Task: estimate the r²SCANh result for BeThN2 in P21.
Answer: enthalpy of formation -1.64 eV atom⁻¹

Task: estimate the r²SCAN result for monoclinic lithium iridate in C2/m.
Answer: shear modulus μ 64 GPa and Young's modulus (Y) 165 GPa